DFT results

Task: estimate the DFT (PBEsol) result for tetragonal MgAuZn₂Ge (I4mm, tetragonal).
Answer: lowest optical phonon at the zone centre (negative if imaginary) 71.44 cm⁻¹

Q: What does PET-OMat-S (machine-learned potential) give for hexagonal Ni₃AuIn₂ (P6/mmm, hexagonal)?
A: The volume is 17.2 Å³/atom.

Q: What does TASK give for orthorhombic AgCd₂GaS₄ (Pmn2₁, orthorhombic) ((001) in-plane biaxial strain of -4.5%, no out-of-plane cell relaxation)?
A: The electron effective mass is 0.22 m_e.

Task: estimate the MACE-MPA-0 (machine-learned potential) result for Mn2CoAuSb2 (P-4m2).
Answer: shear modulus (Hill average) 36.38 GPa, Young's modulus (Hill average) 97.31 GPa, elastic constant C11 151.1 GPa, elastic constant C12 64.37 GPa, elastic constant C13 79.14 GPa and elastic constant C33 150.0 GPa